First-principles data

the surface reaction SiHF2(ads) → SiHF(ads) + F(ads) on C49-TiSi2(021) with Si termination (lattice parameters a < c < b) was studied in rev-vdW-DF2, where its transition-state Si–F bond length for the bond being broken equals 1.89 Å, its magnitude of the imaginary vibrational wavenumber at the saddle point, slab kept rigid equals 66 1/cm, its net adsorbate charge at the transition state from Bader analysis equals -0.63 e and its ΔE_ZPE‡ for the forward reaction equals -0.04 eV.

Within rev-vdW-DF2, the bond scission of adsorbed SiHF3 that gives SiHF2* and F* on rhodium (211) (remark: it probably has a faster way to split; DFT didn't follow the whole path) is found to have a transition-state Si–F bond length for the bond being broken of 1.68 Å, a magnitude of the imaginary vibrational wavenumber at the saddle point, slab kept rigid of 147 1/cm, a net adsorbate charge at the transition state from Bader analysis of -0.21 e and a ΔE_ZPE‡ for the forward reaction of -0.03 eV.

the elementary step SiF4* + * → SiF3* + F* on tetragonal WSi2(112) with Si termination was studied in rev-vdW-DF2 (remark: DFT didn't follow the whole path), where its transition-state Si–F bond length for the bond being broken equals 1.84 Å, its magnitude of the imaginary vibrational wavenumber at the saddle point, slab kept rigid equals 94 1/cm, its net adsorbate charge at the transition state from Bader analysis equals -0.67 e and its ΔE_ZPE‡ for the forward reaction equals -0.05 eV.

Within rev-vdW-DF2, SiF3CH3* → SiF2CH3* + F* on the Si-terminated Mo3Si(110) surface is found to have a transition-state Si–F bond length for the bond being broken of 1.76 Å, a magnitude of the imaginary vibrational wavenumber at the saddle point, slab kept rigid of 91 1/cm, a net adsorbate charge at the transition state from Bader analysis of -0.32 e and a ΔE_ZPE‡ for the forward reaction of -0.03 eV.

SiF3* → SiF2* + F* on the Si-terminated TaSi2(10-12) surface was studied in rev-vdW-DF2, where its transition-state Si–F bond length for the bond being broken equals 2.25 Å, its magnitude of the imaginary vibrational wavenumber at the saddle point, slab kept rigid equals 43 1/cm, its net adsorbate charge at the transition state from Bader analysis equals -0.86 e and its ΔE_ZPE‡ for the forward reaction equals -0.03 eV.

SiF2N(CH3)2* → SiFN(CH3)2* + F* on the Si-terminated NiSi2(111) surface was studied in rev-vdW-DF2, where its transition-state Si–F bond length for the bond being broken equals 2.02 Å, its magnitude of the imaginary vibrational wavenumber at the saddle point, slab kept rigid equals 152 1/cm, its net adsorbate charge at the transition state from Bader analysis equals -0.67 e and its ΔE_ZPE‡ for the forward reaction equals -0.04 eV.

SiFCH3* → SiCH3* + F* on the Si-terminated NbSi2(10-12) surface was studied in rev-vdW-DF2 (remark: the surface itself rearranges), where its transition-state Si–F bond length for the bond being broken equals 2.27 Å, its magnitude of the imaginary vibrational wavenumber at the saddle point, slab kept rigid equals 128 1/cm, its net adsorbate charge at the transition state from Bader analysis equals -0.57 e and its ΔE_ZPE‡ for the forward reaction equals -0.03 eV.

the reaction SiF3CH3* → SiF2CH3* + F* on Ni/Si-terminated NiSi(111) was studied in rev-vdW-DF2, where its transition-state Si–F bond length for the bond being broken equals 1.79 Å, its magnitude of the imaginary vibrational wavenumber at the saddle point, slab kept rigid equals 127 1/cm, its net adsorbate charge at the transition state from Bader analysis equals -0.30 e and its ΔE_ZPE‡ for the forward reaction equals -0.02 eV.

dissociation of adsorbed SiF3 into adsorbed SiF2 and an adsorbed F atom on Si-terminated MnP-type RhSi(011) (axes b < a < c) was studied in rev-vdW-DF2, where its transition-state Si–F bond length for the bond being broken equals 1.95 Å, its magnitude of the imaginary vibrational wavenumber at the saddle point, slab kept rigid equals 25 1/cm, its net adsorbate charge at the transition state from Bader analysis equals -0.33 e and its ΔE_ZPE‡ for the forward reaction equals -0.03 eV.

the bond scission of adsorbed SiF2CH3 that gives SiFCH3* and F* on ruthenium (0001) was studied in rev-vdW-DF2, where its transition-state Si–F bond length for the bond being broken equals 2.47 Å, its magnitude of the imaginary vibrational wavenumber at the saddle point, slab kept rigid equals 173 1/cm, its net adsorbate charge at the transition state from Bader analysis equals -0.25 e and its ΔE_ZPE‡ for the forward reaction equals -0.04 eV.

dissociation of adsorbed SiHF3 into adsorbed SiHF2 and an adsorbed F atom on Si-terminated PtSi(011) (axes b < a < c) was studied in rev-vdW-DF2, where its transition-state Si–F bond length for the bond being broken equals 1.80 Å, its magnitude of the imaginary vibrational wavenumber at the saddle point, slab kept rigid equals 149 1/cm, its net adsorbate charge at the transition state from Bader analysis equals -0.30 e and its ΔE_ZPE‡ for the forward reaction equals -0.05 eV.

the reaction SiH2F2* → SiH2F* + F* on W(110) was studied in rev-vdW-DF2 (remark: it probably has a faster way to split), where its transition-state Si–F bond length for the bond being broken equals 2.29 Å, its magnitude of the imaginary vibrational wavenumber at the saddle point, slab kept rigid equals 207 1/cm, its net adsorbate charge at the transition state from Bader analysis equals -1.04 e and its ΔE_ZPE‡ for the forward reaction equals -0.04 eV.

Within rev-vdW-DF2, the bond scission of adsorbed SiF2(CH3)2 that gives SiF(CH3)2* and F* on molybdenum (110) is found to have a transition-state Si–F bond length for the bond being broken of 1.76 Å, a magnitude of the imaginary vibrational wavenumber at the saddle point, slab kept rigid of 84 1/cm, a net adsorbate charge at the transition state from Bader analysis of -0.58 e and a ΔE_ZPE‡ for the forward reaction of -0.06 eV.

fluorine transfer from adsorbed SiHF2 to the Si-terminated (10-11) surface of hexagonal MoSi2 to form adsorbed SiHF was studied in rev-vdW-DF2, where its transition-state Si–F bond length for the bond being broken equals 1.71 Å, its magnitude of the imaginary vibrational wavenumber at the saddle point, slab kept rigid equals 30 1/cm, its net adsorbate charge at the transition state from Bader analysis equals -0.33 e and its ΔE_ZPE‡ for the forward reaction equals 0.01 eV.

SiH2F2_ad → SiH2F_ad + F_ad on δ-Ni2Si (100) (Ni-terminated, axes b < a < c) was studied in rev-vdW-DF2 (remark: it probably has a faster way to split), where its transition-state Si–F bond length for the bond being broken equals 2.02 Å, its magnitude of the imaginary vibrational wavenumber at the saddle point, slab kept rigid equals 145 1/cm, its net adsorbate charge at the transition state from Bader analysis equals -0.49 e and its ΔE_ZPE‡ for the forward reaction equals -0.04 eV.

Within rev-vdW-DF2, the bond scission of adsorbed SiH2F2 that gives SiH2F* and F* on iridium (211) (remark: it probably has a faster way to split) is found to have a transition-state Si–F bond length for the bond being broken of 1.72 Å, a magnitude of the imaginary vibrational wavenumber at the saddle point, slab kept rigid of 171 1/cm, a net adsorbate charge at the transition state from Bader analysis of -0.14 e and a ΔE_ZPE‡ for the forward reaction of -0.02 eV.

dissociation of adsorbed SiF3N(CH3)2 into adsorbed SiF2N(CH3)2 and an adsorbed F atom on Si-terminated IrSi(011) (axes b < a < c) was studied in rev-vdW-DF2 (remark: the saddle is mainly another motion than the bond's breaking), where its transition-state Si–F bond length for the bond being broken equals 1.62 Å, its magnitude of the imaginary vibrational wavenumber at the saddle point, slab kept rigid equals 69 1/cm, its net adsorbate charge at the transition state from Bader analysis equals -0.27 e and its ΔE_ZPE‡ for the forward reaction equals -0.02 eV.

scission of chemisorbed SiF4 into adsorbed SiF3 and adsorbed F on CsCl-type RuSi(110) with Ru/Si termination was studied in rev-vdW-DF2 (remark: DFT didn't follow the whole path), where its transition-state Si–F bond length for the bond being broken equals 2.13 Å, its magnitude of the imaginary vibrational wavenumber at the saddle point, slab kept rigid equals 120 1/cm, its net adsorbate charge at the transition state from Bader analysis equals -0.63 e and its ΔE_ZPE‡ for the forward reaction equals -0.05 eV.

SiCl2F2* → SiCl2F* + F* on the Si-terminated Mo5Si3(110) surface was studied in rev-vdW-DF2, where its transition-state Si–F bond length for the bond being broken equals 1.72 Å, its magnitude of the imaginary vibrational wavenumber at the saddle point, slab kept rigid equals 88 1/cm, its net adsorbate charge at the transition state from Bader analysis equals -0.37 e and its ΔE_ZPE‡ for the forward reaction equals -0.04 eV.